A C-vacancy complex (C_Ge–V_Ge) in α-Ge (at the measured lattice, charge -1, spin 1/2, about Cs symmetry, nucleus: Ge with 4 Ge at 2.44 to 2.46 Å, 5.8 Å from the atom with the most spin, mean of 2 alike) was studied in PBEsol on HSE06 geometries (remark: sensitive to the k-mesh; the isotropic part lacks core polarization), where its isotropic ⁷³Ge hyperfine coupling a equals -3.07 MHz and its axial ⁷³Ge hyperfine coupling b (A∥ = a + 2b) equals -0.92 MHz. Within r2SCAN on HSE06 geometries, a pair made of substitutional Hf on the Ge site and an interstitial H atom (Hf_Ge–H_i) in quartz-type GeO2 (charge 0, spin 1/2, about C1 symmetry, nucleus: Ge with 4 O at 1.76 to 2.18 Å, with the most spin) (remark: this charge is never the stable one; the isotropic part lacks core polarization) is found to have an isotropic ⁷³Ge hyperfine coupling a of -546 MHz and an axial ⁷³Ge hyperfine coupling b (A∥ = a + 2b) of -14.4 MHz.